Computed values

## rutile TiO2 with 4 Sb_Ti + 1 V_Ti per 16 f.u., lowest-energy ordering found, stress-free, C2/m symmetry, axes from the undistorted rutile structure (a ≤ b), single-domain clamped crystal at 0 K
r2SCAN+rVV10 with PBEsol's Born charges and ε∞ results
remark: this method missed its lab check; the rutile cell can't hold a distortion that may lower it; functionals disagree over twofold along one direction; undoped rutile TiO2 comes out much too soft
smallest principal static dielectric constant ε_s,min: 57.0
intermediate principal static relative permittivity: 60.4
maximum static dielectric eigenvalue ε_max: 127

## Mo diffusion along the (21-31) twin boundary in hcp Ru
r2SCAN results
remark: this method missed its lab check
ΔE_sub of Mo relative to the most stable Mo state there: 0.00 eV
energy of the Mo_Ru–v_Ru pair above the most favourable Mo configuration there: 1.35 eV
E(Mo interstitial or interstitialcy) − E(most stable Mo state there): 1.72 eV

## Ir(111), with a quarter layer of O in fcc hollows (2×2), surface Ir atom (bonded to 9 Ir, and to Cl of the adsorbate; 1.2 Å below the adsorbate-free surface's top heavy atom) beside intact adsorbed GeCl4, coverage 0.98 per nm²
r2SCAN ΔSCF on r2SCAN+rVV10 geometries results
remark: its lab check passed, but had no case like this; at best metastable, as a reacted form is lower
E_B(Ir 4f7/2) (E_F = 0, calibrated to one experimental line): 60.47 eV
Ir 4f7/2 binding energy shift relative to the substrate peak: -0.34 eV
initial-state part of BE(Ir 4f7/2) − BE(substrate Ir 4f7/2): -0.41 eV
Ir 4f7/2 XPS shift due to final-state effects, measured from the substrate's own peak: 0.07 eV

## amorphous Ta2O5 with 4.7 OH per nm², reaction O-H* + O-Zr(C5H5)(NMe2)2* → (O)2Zr(C5H5)(NMe2)* + HNMe2 (later ligand exchange; following O-H* + ZrCp(NMe2)3 → O-Zr(C5H5)(NMe2)2* + HNMe2; the grafted Zr is bonded to one O of the surface; one surface proton has also moved), 1.27 nm² cell
r2SCAN+rVV10 results
remark: one patch of a glass that a learned potential made; the saddle covers only a later part of the step; the saddle may be that of another motion; the starting surface has a lower form
zero-point correction to the activation barrier, from the start of the path: 0.00 eV